PBE+D3(BJ) run on BiSbTe3 (Cm, #8), two-dimensional structure, layer number N = 1 finished: electron affinity = 4.21 eV
revPBE+D3(BJ) run on (010) BaPI surface (Cc, #9), 7.6 Å slab (remark: doubtful: the cells may differ in a second way, such as a distortion that only some of them made, so their differences needn't come from the stated change) finished: electron affinity = 3.74 eV